Computed values

crystal & symmetry & case & theory & remark & result \\
\hline
MnCo$_{4}$Ge$_{6}$ & I-42m, #121 & - & r²SCAN & - & D(E) averaged from about 0.4 eV below to about 0.4 eV above E$_{F}$ 0.336 states/eV per atom; spin polarisation near the Fermi level -9.02 %; max. atomic spin moment m$_{s}$ 4.365 μB \\
Zr2TiS6 & - & neutral Zr vacancy in a sheet, 27-atom cell & r²SCAN & doubtful & conduction band minimum below the vacuum level 5.55 eV \\